Q: What does r2SCAN+rVV10 give for Ba2BiMnSe5 in Cmc21, #36?
A: The absolute value of the spin moment μS at the Mn site (SOC included) is 3.84 Bohr magnetons and the net spin magnetic moment including spin–orbit interaction is 4.01 μB per formula unit.

Task: estimate the r²SCAN result for Sr2CuAg in Amm2, #38.
Answer: ħω_p (intraband, unscreened) 4.38 eV, smallest principal Drude plasma energy ħω_p 3.58 eV, lowest plasmon energy 5.01 eV, Q_LSP (−ε′/ε″) at 633 nm 0.84, fraction of incident sunlight absorbed by an opaque specimen 36 % and daylight transmittance of a 10 nm film 45 %

Q: What does r²SCAN give for Sc2Au2Al in P4/mbm, #127?
A: The density of states at the Fermi level is 0.61 per eV per atom.

Task: estimate the r2SCAN+rVV10 result for Sb3Te2S8 in C2/m, #12.
Answer: ε″ (interband, 3 eV) 15 and ε″ (interband, 5 eV) 7.3